Simulation summary

Task: estimate the r²SCAN ΔSCF on r²SCAN+rVV10 geometries result for an O atom (in Cl3HMoO2; bonded to O and Mo) of the adsorbed product of the step O-MoCl4* + H2O2 → O-MoCl3(OOH)* + HCl (earlier: MoCl5 binds at O-H and loses Cl as HCl) on OH-terminated α-cristobalite SiO$_2$(101) bearing 4.9 single Si–OH groups per square nanometer (adsorbed at a surface density of 0.61 × 10¹⁴ per cm²) (remark: its lab check passed, but had no case like this; the product may have lower forms; less sure, as electrons probably drifted into a level that the hole pulls down).
Answer: E$_B$(O 1s) (adsorbate-free surface E$_{vac}$ = 0, calibrated to one experimental line) 539.22 eV, ΔBE(O 1s) vs. the substrate peak 1.24 eV and screening component of the substrate-referenced oxygen 1s binding-energy shift -1.34 eV

Q: What does PBEsol ΔSCF on r²SCAN+rVV10 geometries give for an O atom (bonded to H and C; donating an H bond to F) of intact adsorbed CF3COOH on F-terminated m-HfO$_2$(-111) (18.3 F nm⁻²) (adsorbed at a surface density of 0.76 × 10¹⁴ per cm²) (remark: its lab check passed, but had no case like this; the surface is metastable, as it has a lower form; a bond of the surface opens)?
A: The E$_B$(O 1s) (adsorbate-free surface E$_{vac}$ = 0, calibrated to one experimental line) is 540.90 eV and the ΔBE(O 1s) vs. the substrate peak is 3.07 eV.